Calculated properties

tetragonal Zr2SiAsTe2 in P-4m2 by rev-vdW-DF2 → near-Fermi-level density of states (DOS, window half-width ≈ 0.4 eV) 0.294 states/eV per atom
orthorhombic HfCoSi in Pnma, W_Hf defect, 12.5% W by optPBE-vdW → near-Fermi-level density of states (DOS, window half-width ≈ 0.4 eV) 0.657 states/eV per atom
orthorhombic Sr3InAlSi2 (010) in Imm2, 7.2 Å film by LDA (remark: doubtful: it includes the strain energy of another functional's geometry) → surface energy γ 1.05 J m-2
tetragonal ScHf4Rh5 (110) in P4/mmm, 6.9 Å film by HSE06 (remark: doubtful: it includes the strain energy of another functional's geometry) → surface energy γ 1.53 J m-2
monoclinic HgPH3 in P2_1/m by r2SCAN+rVV10 → median optical transition energy 4.710 eV
trigonal CoNiW2P4 in P-3m1, Ni_Co^{0} defect, 32-atom cell, from the pure elements by HSE06 (remark: doubtful: it includes the strain energy of another functional's geometry) → formation energy E_f -0.24 eV
ZnAl2O4 spinel, Ru_Zn defect, 1 in 4 by r2SCAN → substitutional energy 5.08 eV
reidite (ZrSiO4), Au_Zr defect, 1 in 8 by GW (G0W0@r2SCAN) → theoretical largest energy gap near the Fermi level 2.901 eV, theoretical energy of the lowest unoccupied state relative to the highest occupied state 1.401 eV [experiment: undoped ZrSiO4 (amorphous): band gap 6.0 eV]
monoclinic CsCrP2S7 in C2, Cl_S defect (site 1 of 4), 1 in 28 by r2SCAN → lattice parameter along the a axis 8.739 Å, unit-cell parameter b 9.621 Å, c 6.933 Å, mean distance between the dopant and its 2 nearest neighbours 2.573 Å, relative variation of the volume per atom 0.563 %
orthorhombic Y2Ge5 (100) in Pmmn, 9.7 Å film by vdW-DF3-opt1 → vacuum work function 4.12 eV
FeCo3Sn4 in Im-3m by r2SCAN → near-Fermi-level density of states (DOS, window half-width ≈ 0.4 eV) 0.369 states/eV per atom, spin polarization around the Fermi energy -16.40 %, max. atomic spin moment m_s 1.728 μB
tetragonal Ca2AuZn4Si3 in P-4m2 by PBEsol → near-Fermi-level density of states (DOS, window half-width ≈ 0.4 eV) 0.258 states/eV per atom
rhombohedral Sc8SiAs3Te4 in R-3m, Vac_As^{0} defect, 32-atom cell, from the pure elements by PBEsol → formation energy E_f 3.86 eV
tetragonal Ta2AuAl (110) in P4mm, 6.0 Å film by WC → vacuum work function 4.24 eV
tetragonal MoPtNi2 (100) in I4/mmm, 5.6 Å film by r2SCAN → vacuum work function 4.79 eV
AuPS2, Vac_P^{0} defect in a sheet, 32-atom cell by HSE06 (remark: doubtful) → E_vac − E_VBM 6.02 eV
rhombohedral RbMg4Sb3 in R-3m, Vac_Sb^{0} defect (8-fold site), 32-atom cell, from the pure elements by PBEsol → formation energy E_f 2.88 eV
tetragonal Rh5NiAl4 in P4/mmm by PBEsol → average volume per atom 13.0 A^3/atom
monoclinic Ca2O2Cl3 (010) in C2/m, 10.0 Å film by PBEsol → near-Fermi-level density of states (DOS, window half-width ≈ 0.2 eV) 0.650 states/eV per atom
MnFe2PdNi2, (110)-oriented film, about 7 Å thick, with Re for the outermost Mn by r2SCAN (remark: doubtful) → vacuum work function 4.65 eV
Ru2PtAl3 in Cmmm by PBEsol → Debye temperature from elastic constants 491.3 K
Ba2ThCu2S5 in C2/m, (010) surface, 4.1 Å film by HSE06 → E_vac − E_VBM 4.80 eV
tetragonal Hf3ZrC4 (110) in P4/mmm, 11.6 Å film by r2SCAN → vacuum work function 4.11 eV
MoN in P3m1, Ti substituting for Mo, 1 in 18 by HSEsol → near-Fermi-level density of states (DOS, window half-width ≈ 0.4 eV) 0.411 states/eV per atom